1. amorphous InGaZnO4 (cooled at 270 K/ps), O atom (bonded to 3 In and 1 Zn; 2.94 Å from the defect) at an O vacancy holding one H (charge -1; as H on metal; the missing O was bonded to 2 In and 2 Zn; nearest metals Zn at 1.9 Å, In at 2.0 Å, In at 2.5 Å, Zn at 2.8 Å and In at 3.5 Å): LAK on r2SCAN geometries (remark: such values missed their lab check; a learned potential made the glass; metals trap two of the electrons, and in HSE06 such forms are almost never as stable as charge +1; includes a lasting rearrangement of the glass) ¹⁷O quadrupole coupling constant (C_Q) -1.17 MHz